a-GeSe, reaction Ge-Se + HF → Ge-F + H-Se of one molecule with one Ge-Se bond, product structure from scission of a representative 2.4 Å bond in a 98° Ge–Se–Ge bridge, target Ge originally bound to 4 Se, departing Se to 2 Ge by r2SCAN+rVV10 (remark: a learned potential made the glass) → distance between the attacked Ge and the leaving Se 3.31 Å, Ge–F distance (attacked atom to the molecule's F) 1.79 Å, F(molecule)–H(transferred) distance 2.51 Å, Se(leaving)–H(transferred) distance 1.48 Å